Computed values

Sr2HfPbO6 (P4/mmm) | PBEsol | polycrystalline shear modulus in the Voigt-Reuss-Hill approximation 80.62 GPa | E<sub>Hill</sub> 205.1 GPa | elastic modulus C<sub>11</sub> 305.3 GPa | elastic modulus C<sub>12</sub> 71.83 GPa | elastic modulus C<sub>13</sub> 73.90 GPa
211 MAX phase V<sub>2</sub>AlC, uniaxial strain ∥ [11-20]: +2.4% | PBEsol | electronic density of states near the Fermi level (within about 0.2 eV) 0.567 states/eV per atom | strain energy 6.181 meV atom⁻¹ | applied uniaxial stress (σ > 0 for tension) 7.201 GPa
B<sub>2</sub>AsSb (P3m1, #156) | PET-OMat-S+D3(BJ) (machine-learned potential) | average volume per atom 15.8 Å^3/atom
cubic WO<sub>3</sub>, (110) biaxial strain, ε = +1.5% | PBEsol | strain energy 8.189 meV atom⁻¹ | average in-plane normal stress (+ tensile, − compressive) 6.387 GPa
EuMgF<sub>4</sub> (Cmcm, #63) | PBE+U | magnetic moment 1.17 μB per atom
HgPb (R-3m, #166), fixed HgIn cell | PBE | average nearest-neighbor distance ⟨d<sub>NN</sub>⟩ 3.147 Å | mean distance between the lead site and the 12 closest atoms 3.414 Å
Ta2O5 (Cmmm), -0.8% uniaxial strain along [100] | PBEsol (remark: doubtful) | average electron effective mass 0.40 m_0
SbTe (Fm-3m, #225) | WC | calculated band gap 0.00 eV
ordered PbGeSe<sub>1.5</sub>Te<sub>1.5</sub> (Cm, #8), (001) biaxial strain, ε = +1.5% | rVV10 | electronic density of states near the Fermi level (within about 0.2 eV) 0.595 states/eV per atom | strain energy 1.331 meV atom⁻¹ | average in-plane normal stress (+ tensile, − compressive) 0.455 GPa
RePtNiGa (F-43m, #216) | PBE (remark: not the ground state) | ρ<sub>calc</sub> 14.77 g/cm³ | average nearest-neighbor distance ⟨d<sub>NN</sub>⟩ 2.650 Å | a-axis lattice constant 6.120 Å | mean distance between the rhenium site and the 8 closest atoms 2.650 Å
HfSi (Cmmm, #65), initial space group Amm2 | AM05 (remark: doubtful: it includes the strain energy of another functional's geometry) | ΔE (vs. Cmmm phase) 0.10 meV atom⁻¹
ordered Hf<sub>0.5</sub>Ti<sub>0.5</sub>Se<sub>2</sub> (R-3m, #166), at 6 GPa | r2SCAN | a-axis lattice constant 4.835 Å | lattice constant c 17.32 Å | ρ<sub>calc</sub> 7.701 g/cm³ | average nearest-neighbor distance ⟨d<sub>NN</sub>⟩ 2.574 Å | minimum nearest-neighbour distance for Ti 2.504 Å
GeBi2Te4, sheet | PBE (remark: doubtful) | ionization potential (IP) 4.65 eV
IrCoAl<sub>2</sub> (I4/mmm, #139) | PET-OMat-S (machine-learned potential) | formation energy per atom -0.78 eV atom⁻¹
Bi<sub>3</sub>SbSeTe<sub>5</sub> (Cm, #8), (100) biaxial strain, ε = +2% | PET-OMat-S+D3(BJ) (machine-learned potential) | strain energy 3.998 meV atom⁻¹ | average in-plane normal stress (+ tensile, − compressive) 1.000 GPa
hcp Cd (P6<sub>3</sub>/mmc, #194) | r2SCAN | wavenumber of the lowest-lying optical phonon at the Brillouin zone centre (negative if imaginary) 36.46 1/cm
Mn<sub>3</sub>GaN (Pm-3m, #221), non-spin-polarized | LDA | electronic density of states near the Fermi level (within about 0.4 eV) 1.374 states/eV per atom
ordered Na<sub>0.5</sub>Li<sub>0.5</sub>ScHf<sub>2</sub>O<sub>6</sub> (Pm, #6) | MACE-MPA-0 (machine-learned potential) | wavenumber of the lowest-lying optical phonon at the Brillouin zone centre (negative if imaginary) 66.04 1/cm
VSiC<sub>2</sub> (Pm, #6) | PBEsol (remark: doubtful: it includes the strain energy of another functional's geometry) | formation energy per atom 0.10 eV atom⁻¹
Al2PAs (R3m), on the lattice of Ga2PAs | PBE0 | calculated E<sub>g</sub> (direct) 3.616 eV
KTlI<sub>2</sub> (P-3m1, #164) | PBEsol | wavenumber of the lowest-lying optical phonon at the Brillouin zone centre (negative if imaginary) 41.40 1/cm
hcp Cu, at 6 GPa | r2SCAN | electronic density of states near the Fermi level (within about 0.2 eV) 0.293 states/eV per atom
AgAuO (Cmme, #67) | r2SCAN | average electron effective mass 0.49 m_0
ordered Ga<sub>1.5</sub>Al<sub>0.5</sub>BP<sub>3</sub> (P-6m2, #187) | MACE-MPA-0 (machine-learned potential) (remark: doubtful: it includes the strain energy of another functional's geometry) | formation energy per atom 0.23 eV atom⁻¹